DFT results

AlCuY4Zn2 [R-3m] | r2SCAN | average volume of yttrium atoms by Bader partitioning: 17.4 Å^3 | average volume of copper atoms by Bader partitioning: 27.1 Å^3 | average volume of zinc atoms by Bader partitioning: 26.5 Å^3 | average volume of aluminum atoms by Bader partitioning: 29.9 Å^3
CuScSnS4 [Imma] | r²SCAN+SOC | valence-band spin-splitting energy: 0.00 meV | VB spin-splitting coefficient α: 0.00 eV Å | spin-orbit-induced spin splitting in the conduction band: 0.00 meV | conduction-band spin-splitting constant α: 0.00 eV Å
Cs2AlP3O10 [P21/c] | r2SCAN | NN P–O separation: 1.48 Å | NN Al–O separation: 1.86 Å | NN Cs–O separation: 3.00 Å
Ni2Sc6Si [Immm] | r2SCAN | average volume of scandium atoms by Bader partitioning: 14.8 Å^3 | average volume of nickel atoms by Bader partitioning: 25.0 Å^3 | average volume of silicon atoms by Bader partitioning: 34.9 Å^3
W2Rh3Zn [P4/mmm] | r2SCAN | ε″ (interband, 3 eV): 22 | ε″ (interband, 5 eV): 13
BaGa5Pt2 [Immm] | r2SCAN | elastic modulus c44: 36.5 GPa | elastic modulus c55: 37.7 GPa | elastic modulus c66: 54.7 GPa
CaCu4Ga [P-6m2] | r2SCAN | maximum ρλ over the transport axes: 13.5 ×10⁻¹⁶ Ω m²
Ba4LaSr15 [P4/mmm] | r2SCAN | magnetic moment: 0.07 μ_B/atom
Cl5PuV [P21/m] | r²SCAN+U+rVV10 | theoretical minimum vertical gap between the valence and conduction bands: 0.66 eV | bandgap calculated with spin–orbit coupling (SOC): 0.65 eV
Cl2CrFIn [P4/mmm] | HSE06 | theoretical minimum vertical gap between the valence and conduction bands: 2.28 eV
Nb2TiZn [P4/mmm] | r2SCAN | free-carrier plasma energy without interband screening: 4.41 eV | lowest principal unscreened plasma frequency: 4.19 eV | lowest plasmon energy: 16.78 eV | localised surface plasmon Q factor (−ε1/ε2) for 633 nm light: 0.01 | solar absorptivity of the opaque material: 36 % | visible transmittance T_vis at a film thickness of 10 nm: 18 %
ErS8Tb3Tl4 [R-3m] | r²SCAN+rVV10 shifted to the HSE06 gap | RI (long-wavelength limit): 2.59 | electronic contribution to the dielectric constant: 6.69 | index of refraction at 589 nm: 2.76 | zero-frequency electronic birefringence Δn(0): 0.076 | 589 nm birefringence: 0.094 | threshold energy for direct absorption of 1 per micrometer: 3.23 eV